DFT results

- B1 scandium nitride, (001) slab, 20.1 Å film: DFT-PBEsol γ$_{surf}$ 1.35 J/m²